Calculated properties

compound	system	theory	remark	result
thermal ALD of TiSi2 on Si-terminated C49-TiSi2(021) (axes a < c < b) from TiF4, then Si3H8	doses: 10 Pa for 2 s then 100 Pa for 10 s, with 5 s purges	a mean-field microkinetic model on r2SCAN+rVV10//rev-vdW-DF2 (worse than guessing on published processes)	this model missed its lab check; some by-products' volatility is assumed; self-limited growth; the amount may depend on the film's assumed reach; the outcome rests on a by-product's vapour pressure, which is very unsure	net per-cycle Si growth at 400 °C 20 atoms/nm²; net per-cycle Ti growth at 400 °C 10 atoms/nm²
Ti(C₆H₆)₂/Si₂H₆ thermal ALD process for TiSi on Si-terminated TiSi(210) (b < c < a setting)	doses: 10 Pa for 2 s then 100 Pa for 10 s, with 5 s purges	a mean-field microkinetic model on optB88-vdW//rev-vdW-DF2 (worse than guessing on published processes)	this model missed its lab check; the model has no sink for the precursor's carbon, so any that stays limits growth; no growth of TiSi, with solid C favoured; that may be false, as this functional puts deposition too far uphill	net per-cycle Si growth at 400 °C 0.00 atoms/nm²; net per-cycle Ti growth at 400 °C 0.00 atoms/nm²
ZrSi₂ thermal ALD on ZrSi₂(021), Si-terminated (axes c < a < b), dosing ZrCl₄, then SiH₄, then H₂	doses: 10 Pa for 2 s then 100 Pa for 10 s then 100 Pa for 10 s, with 5 s purges	a mean-field microkinetic model on r2SCAN+rVV10//rev-vdW-DF2 (worse than guessing on published processes)	this model missed its lab check; some by-products' volatility is assumed; no growth of ZrSi2; that may be false, as this functional puts deposition too far uphill	net per-cycle Si growth at 200 °C 0.00 atoms/nm²; net per-cycle Zr growth at 200 °C 0.00 atoms/nm²; net per-cycle Si growth at 300 °C 0.00 atoms/nm²; net per-cycle Zr growth at 300 °C 0.00 atoms/nm²; net per-cycle Si growth at 400 °C 0.070 atoms/nm²; net per-cycle Zr growth at 400 °C 0.035 atoms/nm²